Calculated properties

- amorphous In-Zn-O with In:Zn = 1:2, O atom (neighbours Zn at 1.91 Å (which has 4 O), Zn at 1.92 Å (4 O), Zn at 1.92 Å (4 O), Zn at 2.10 Å (4 O); 2.66 Å from the defect) at an O vacancy with one H 2.9 Å away (charge -1; as H on metal; the missing O was bonded to 4 Zn; the metals nearest to the vacant site are Zn at 1.5 Å, Zn at 1.6 Å, Zn at 1.8 Å, Zn at 2.3 Å and Zn at 3.2 Å): HSE06 on r2SCAN geometries (remark: such values missed their lab check; a learned potential made the glass; it may ionize in a larger cell; metals trap two of the electrons, and in HSE06 such forms are almost never as stable as charge +1; the sign means little, as η is near 1) ¹⁷O C_Q 2.18 MHz, η (EFG) 0.87
- a 3-atom Re cluster on monolayer MoSe2, unreacted with the surface: rev-vdW-DF2 (remark: the same calculation in r2SCAN+rVV10 missed its lab check; rests on an intact structure that is metastable against reacting with the surface) E(heaped or upright) − E(flat-lying) -1.24 eV
- clean Mo(110), band of the skeletal bend at O bonded to Al, C and two Mo (mixed with the rock of CH3 bonded to C; one mode per cell) at the reacting site after the step AlMe2(OiPr) → AlMe(OiPr)* + Me*, cell covering 1.1 square nanometres: r2SCAN+rVV10 (remark: such values missed their lab check in r2SCAN+rVV10; the product may have lower forms) harmonic frequency ω 541 cm-1, harmonic frequency with H replaced by D 484 cm-1
- perovskite BaZrO3 with 2 Nd for Ba and 1 Ba vacancy in 8 formula units, lowest arrangement found, stress-free, space group Pmm2, pseudocubic axes a ≤ b ≤ c: PBEsol on r2SCAN+rVV10 geometries (remark: this method missed its lab check) optical relative permittivity parallel to a 4.83, electronic dielectric constant ε∞ along b 4.91, optical permittivity ε∞ along c 4.90
- an intermediate of the gas-phase ligand exchange Sc(N(CH3)2)3 + BH3 → ScH(N(CH3)2)2 + BH2N(CH3)2, singlet, with both the old and the new bonds: PW6B95-D3(BJ)//ωB97X-D3(BJ) (remark: not checked against measurements) relative enthalpy ΔH at 298 K (isolated reactants taken as zero) -247.9 kJ/mol
- amorphous Ga-Zn-O with Ga:Zn = 1:2, O atom (bonded to 4 Zn; 3.81 Å from the defect) at an O vacancy (charge +2; the missing O was bonded to 1 Ga and 3 Zn; nearest metals Zn at 2.5 Å, Zn at 2.7 Å, Zn at 2.8 Å, Zn at 2.9 Å and Ga at 3.0 Å): LAK on r2SCAN geometries (remark: such values missed their lab check; a learned potential made the glass; includes a lasting rearrangement of the glass) ¹⁷O C_Q -1.85 MHz
- monoclinic HfO2, lutetium atom occupying a hafnium lattice site next to an oxygen-site vacancy, charge 0, spin 1/2, on the O site with 3 Hf at a mean 2.08 Å, about C1 symmetry, nucleus: Lu with 6 O at 2.13 to 2.27 Å, part of the defect, 4.05 Å from the atom with the most spin: PBEsol on HSE06 geometries Voronoi atomic spin population ρ 0.155 electrons
- bixbyite In2O3, magnesium atom occupying an indium lattice site next to a molybdenum atom occupying an indium lattice site, energetically preferred configuration in each charge state: HSE06 (remark: not checked against measurements) formation energy relative to the unstrained crystal at -1.5% hydrostatic volume strain, charge +2, Fermi energy at the valence band edge -97 meV, formation energy relative to the unstrained crystal at +1.5% hydrostatic volume strain, charge +2, Fermi energy at the valence band edge 82 meV, E_f(ε) − E_f(0) for charge state q = +2 with EF at the VBM, biaxial strain ε = -2% in the (001) plane, most favorable orientation -108 meV, E_f(ε) − E_f(0) for charge state q = +2 with EF at the VBM, biaxial strain ε = +2% in the (001) plane, most favorable orientation 125 meV, strain-induced shift in formation energy for the lowest-energy defect orientation, uniaxial stress along [110], -1% strain, q = +2, EF = E_VBM -20 meV, strain-induced shift in formation energy for the lowest-energy defect orientation, uniaxial stress along [110], +1% strain, q = +2, EF = E_VBM 15 meV
- amorphous In-Ga oxide (In:Ga = 2:1), O atom (neighbours Ga at 1.79 Å (which has 4 O), In at 2.10 Å (6 O), In at 2.13 Å (6 O)), defect-free, quenched sample 3, 1 eV broadening, energy scale calibrated to ZnO's measured peak: r2SCAN with a full core hole (remark: such values missed their lab check; a learned potential made the glass) O K-edge XANES onset energy at σ = 0.25 Mb 532.06 eV, center of gravity of the O K-edge absorption from 528 to 548 eV 538.58 eV, position of the 1st of 3 absorption peaks at the O K edge 534.1 eV, photon energy of O K-edge absorption peak 2 of 3 537.6 eV, energy position of peak 3 of 3 in the O K-edge absorption spectrum 543.8 eV
- reaction Ni(CH2CHCH)(Cp)* → Ni(Cp)* + CH2CHCH* on Al-terminated Ni2Al3(10-11): RPBE//rev-vdW-DF2 Ea from the adsorbed reactant 0.15 eV
- molybdenum-doped GeO2 in the rutile (P42/mnm) structure (Mo on 6.25% of Ge sites, 2.2×10²¹ Mo atoms per cm³), periodic dopants in charge state q = 0, undoped lattice parameters from r2SCAN, w/o SOC: r²SCAN (remark: not checked against measurements) computed average energy of the second-lowest majority-spin Mo d gap state above the VB edge 2.05 eV, computed bottom of the second-lowest majority-spin Mo d level in the gap (above the valence band edge) 1.97 eV, computed top of the second-lowest majority-spin Mo d level in the gap (above the valence band edge) 2.11 eV, second-lowest majority-spin Mo-d gap level occupancy 100 %, share on Mo of the second-lowest majority-spin Mo d level in the gap 69 %
- Mo(110)/w-Al0.67Sc0.33N(0001)/Mo(110) capacitor in short circuit, 8 cation planes thick, ordered alloy with zigzag chains of the rarer cation, bcc Mo strained to fit the film, abrupt single-domain model, with Sc in place of all the outermost cations at its top interface: LDA on r2SCAN+rVV10 geometries (remark: not checked against measurements; carriers spilled into the film in r2SCAN+rVV10, so barriers and fields reflect a pinned band edge, not the interface; such voltages were far off in lab checks, mostly with the wrong sign) top-minus-bottom electron barrier asymmetry at D = 0, expressed as a voltage -0.28 V
- zinc-blende GeSi, selenium atom occupying a silicon lattice site, an ordered alloy, charge +1, spin 1/2, about Td symmetry, nucleus: Si with 4 Ge at 2.40 Å, 5.92 Å from the atom with the most spin, mean of 12 alike: DD-PBE0 on HSE06 geometries Voronoi atomic spin population ρ 0.008 electrons
- reaction N2H4* → 2 NH2* on Ru(0001) precovered with 1.3 cod per nm², 1.59 nm² cell, cod: 1,5-cyclooctadiene: harmonic transition-state theory on optB88-vdW//rev-vdW-DF2 (remark: the same calculation in rev-vdW-DF2 missed its lab check on clean surfaces' barriers) log10(k1/s⁻¹), forward step, T = 200 °C 11.7, log10(k1/s⁻¹), forward step, T = 300 °C 12.0, log10(k1/s⁻¹), forward step, T = 400 °C 12.2, 300 °C reverse rate constant per site at unit coverages, log10(k/s⁻¹) -5.3
- N5Ta4 in I4/m, nickel atom occupying a tantalum lattice site, chemical potentials bounded by the elemental phases or spontaneous vacancy formation, competing compounds not considered: optB86b-vdW on r2SCAN geometries (remark: not checked against measurements) Ni impurity formation energy in the Ta-rich limit, referenced to bulk Ni 3.43 eV, Ni impurity formation energy in the N-rich limit, referenced to bulk Ni 0.87 eV
- amorphous In-Ga-O with In:Ga = 1:1, Ga atom (with a share of the trapped electrons; neighbours O at 1.90, 1.93 and 1.93 Å; nearest metal Ga at 2.66 Å; 1.64 Å from the defect) at an O vacancy (charge 0; the missing O was bonded to 3 Ga; nearest metals Ga at 1.5 Å, Ga at 1.6 Å, Ga at 2.4 Å, In at 3.4 Å and Ga at 3.4 Å): HSE06 ΔSCF on r2SCAN geometries (remark: not checked against measurements; a learned potential made the glass) Ga 2p core-level shift (CLS) from the mean Ga binding energy in the pristine film -0.37 eV
- (101)-oriented alpha-cristobalite SiO2 with a silanol number of 4.9 OH/nm2 (all single silanols), reaction Mg-O-H* + Zr(NMe2)4 → Mg-O-Zr(NMe2)3* + HNMe2 (next cycle's ligand exchange; following O-H* + MgCp2 → O-Mg(C5H5)* + CpH and then O-Mg(C5H5)* + H2O → O-Mg(OH)* + CpH; the grafted Mg is bonded to two O and one OH of the surface), calculated in a cell of 1.63 square nanometers: transition-state theory on rev-vdW-DF2//r2SCAN+rVV10 (remark: r2SCAN+rVV10 missed its lab check on barriers; a barrierless path may exist; a lower path may exist; the products lie above the transition state; the starting surface has a lower form) base-10 logarithm of the forward reaction rate constant (s⁻¹) from the adsorbed complex at 100 °C 9.4, base-10 logarithm of the forward reaction rate constant (s⁻¹) from the adsorbed complex at 200 °C 10.0, base-10 logarithm of the forward reaction rate constant (s⁻¹) from the adsorbed complex at 300 °C 10.5, base-10 logarithm of the forward reaction rate constant (s⁻¹) from the adsorbed complex at 400 °C 10.8
- MgO in Fm-3m, Sc on Mg's site next to a vacancy of O, charge 0, spin 1/2, about C2v symmetry, nucleus: Mg with 5 O at 2.07 to 2.14 Å, 2.93 Å from the atom with the most spin, mean of 2 alike: r2SCAN on HSE06 geometries (remark: the isotropic part lacks core polarization) isotropic hyperfine constant a(²⁵Mg) -24.6 MHz, anisotropic ²⁵Mg hyperfine coupling constant b (A∥ = a + 2b) -1.76 MHz
- cubic diamond (C), substitutional aluminum next to substitutional boron, charge -1, spin 1/2, about C3v symmetry, nucleus: C with 4 C at 1.53 to 1.55 Å, 2.57 Å from the atom with the most spin, mean of 6 alike: PBEsol on HSE06 geometries ¹³C Fermi contact term a 3.14 MHz, ¹³C anisotropic hyperfine parameter b (A∥ = a + 2b) 0.96 MHz, Voronoi atomic spin population ρ 0.005 electrons
- gas-phase dissociation TeMe(NHtBu) → Te(NHtBu) + CH3: ωB97M-V//ωB97X-D3(BJ) (remark: not checked against measurements) dissociation energy at 0 K 2.14 eV
- amorphous HfO2 on amorphous InGaZnO4, O atom (bonded to 3 Hf at 2.00 to 2.21 Å; 1.8 Å from the defect's centre; 1.8 Å into the amorphous HfO2 from the interface) at an O vacancy (charge +2; 1.8 Å into the amorphous HfO2 from the interface) in a stack: r2SCAN ΔSCF on HSE06 geometries (remark: atoms' shifts narrowly missed their lab check; one small model of the interface) O 1s core-level shift with respect to the mean binding energy in the interior of a-HfO2 without the defect 1.01 eV
- amorphous In-Ga-Zn oxide (In:Ga:Zn = 2:1:2), Ga atom (bonded to 4 O; to 5 O without the defect; 2.88 Å from the defect) at an O vacancy holding two H (charge +2; as one H on metal and a hydroxyl; the missing O was bonded to 3 In and 1 Zn; nearest metals Zn at 1.9 Å, In at 2.1 Å, In at 2.2 Å, Ga at 3.7 Å and In at 3.8 Å): r²SCAN (remark: not checked against measurements; a learned potential made the glass; without the cell's charged background, about 0.2 eV higher per unit of positive charge; with the core hole its sign may differ) Ga 1s XPS binding energy shift (initial-state approximation) referenced to the mean of all Ga sites in the defect-free film 0.28 eV, initial-state Ga 1s core-level binding energy shift relative to the same atom in the defect-free structure 0.31 eV
- Al3V in I4/mmm, exchange of a host V atom with a neighboring V vacancy, 3.75 Å hop along (-1, 0, 0) in fractional coordinates, D0_22 phase: r2SCAN + a wind-force scattering model (remark: this method missed its lab check; the scattering model may not suit this case; may be far off, as the crystal has few carriers; rough, as the atom's moment jumps along the path; the functionals differ widely; not relaxed in its magnetic state; the calculated sign isn't robust; its sign is often wrong in transition metals) electromigration wind-force coefficient K, Z*_wind × ρ, with j parallel to the jump vector (negative = force in the direction of electron flow) -109 μΩ cm
- a shorted capacitor of polar (Pca21) Hf0.5Zr0.5O2 (001) between W(110) electrodes, 8 cation planes thick, ordered alloy, bcc W strained to fit the film, abrupt single-domain model, polarization counted from cubic fluorite, with Sc in place of all the outermost cations and 1/2 O removed for each outermost cation at its top interface: PBEsol with a finer k-mesh on r2SCAN+rVV10 geometries (remark: not checked against measurements) energy of the up-polarized state relative to the down-polarized state -0.30 J/m²
- Si(001)-(2×1) slab with the remaining surface sites passivated by hydrogen, band of the bend of GeH bonded to three Si (2 modes per cell) at the reacting site before the step Br* + H* → HBr(g) (at neighbouring atoms of two dimers in one row (Ge-Br and Ge-H)), cell covering 2.4 square nanometres: r2SCAN+rVV10 intensity-weighted band center in the harmonic approximation 561 cm-1, harmonic frequency with H replaced by D 400 cm-1
- glassy Ga2O3, O atom (bonded to 3 Ga; 2.55 Å from the defect) at an O vacancy (charge +2; the missing O was bonded to 4 Ga; nearest metals Ga at 2.1 Å, Ga at 2.1 Å, Ga at 2.3 Å, Ga at 2.4 Å and Ga at 3.1 Å): r²SCAN (remark: not checked against measurements; a learned potential made the glass; without the cell's charged background, about 0.2 eV higher per unit of positive charge; with the core hole its sign may differ) O 1s XPS binding energy shift (initial-state approximation) referenced to the mean of all O sites in the defect-free film 0.61 eV, initial-state O 1s core-level binding energy shift relative to the same atom in the defect-free structure 0.64 eV
- Co/Si-terminated CoSi(100) precovered with 1.9 (EtCp) per nm², with SiHI2 adsorbed, 1.56 nm² of surface per periodic cell: r2SCAN+rVV10//rev-vdW-DF2 (remark: the same calculation in rev-vdW-DF2 missed its lab check on clean surfaces; the slab's lower magnetic state isn't used) formation energy referenced to gas-phase HI, SiH4 and H2 -3.59 eV
- interfacial O vacancy in the SiO2/Si(001) model 3, 2.0 Å into the amorphous SiO2 from interface 1, total charge 0, reaction: Si-Si + H2O → Si-OH + H-Si: RPBE (remark: one path at one site in one model; not checked against measurements) forward energy barrier 1.05 eV, activation energy for the reverse reaction, Ea,r 1.87 eV, EFS − EIS -0.82 eV
- the reaction Rh(MeCp)(chd)* + O* → Rh(MeCp)* + cyclo[CH(O)CHCH2CH2CHCH]* on Rh(100), chd: 1,3-cyclohexadiene: harmonic transition-state theory on optB88-vdW//rev-vdW-DF2 (remark: the same calculation in rev-vdW-DF2 missed its lab check on barriers; a ligand is bound by another atom than usual; an adsorbate's ring lies on the surface, and has nearly left its metal; the path may rise further; only an estimate, as no saddle converged) 300 °C reverse rate constant per site at unit coverages, log10(k/s⁻¹) -10.0
- interstitial O near the interface of amorphous SiO2 on amorphous InGaZnO4, 3.7 Å into the amorphous InGaZnO4 from interface 1, bonded to 1 O at charge +2, bonded to 2 Ga + 1 In at charge -2: HSE06 (remark: one site in one model; a metastable level; the glass itself may hold the carrier; the defect moves or rebonds away from this site; its depth differs with its charge; this method missed its lab check) 0/-1 CTL referenced to the VBM of amorphous InGaZnO4 2.30 eV, energy from the 0/-1 transition level up to the amorphous InGaZnO4 CBM 0.33 eV, 0/-1 CTL referenced to the VBM of amorphous SiO2 2.67 eV, energy from the 0/-1 transition level up to the amorphous SiO2 CBM 4.80 eV
- amorphous CaMgSi2O6, one H2 molecule, at one cell's bottleneck, in a ring of 4 Ca, 1 Mg, 1 Si and 6 O atoms, centred 1.93 Å from the nearest atom of the undisturbed glass, closest contact H to O 2.01 Å: rev-vdW-DF2 on r2SCAN+rVV10 geometries (remark: not checked against measurements; a learned potential made the glass) percolation barrier for permeation through the glass, measured from the free gas 0.83 eV, diffusion barrier (highest point on the lowest-barrier path through the glass, relative to the lowest-energy site) 0.82 eV
- w-AlN, gold atom occupying an aluminum lattice site, defect charge of -2: r²SCAN Bader effective charge of an individual Al atom at a distance of 3.3 Å from the defect center 2.40 e